Simulation summary

When Ca1 Cr1 La1 O6 Ti1 (Pc, #7) is calculated with r²SCAN+U, quasi-harmonic to first order, the mean linear thermal expansion at 300 K by r2SCAN+U is 7.9 10⁻⁶/K, the mean linear thermal expansion from 300 to 1000 K by r2SCAN+U is 9.4 10⁻⁶/K, the mean Grüneisen parameter at 300 K by r2SCAN+U is 1.58 and the thermal pressure coefficient at 300 K by r2SCAN+U is 4.43 MPa/K. When F6 Mg1 Mn1 (R-3, #148) is calculated with r²SCAN+U, quasi-harmonic to first order, the mean linear thermal expansion at 300 K by r2SCAN+U is 24.1 10⁻⁶/K, the mean Grüneisen parameter at 300 K by r2SCAN+U is 0.68, the thermal pressure coefficient at 300 K by r2SCAN+U is 1.86 MPa/K, the thermal expansion along a at 300 K by r2SCAN+U is 34.8 10⁻⁶/K, the thermal expansion along b at 300 K by r2SCAN+U is 34.8 10⁻⁶/K and the thermal expansion along c at 300 K by r2SCAN+U is 2.8 10⁻⁶/K. When Gd2MoO6 (C2/c) is calculated with r²SCAN+U, quasi-harmonic to first order, the mean linear thermal expansion at 300 K by r2SCAN+U is 9.7 10⁻⁶/K, the mean linear thermal expansion from 300 to 1000 K by r2SCAN+U is 10.7 10⁻⁶/K, the mean Grüneisen parameter at 300 K by r2SCAN+U is 1.38 and the thermal pressure coefficient at 300 K by r2SCAN+U is 3.34 MPa/K.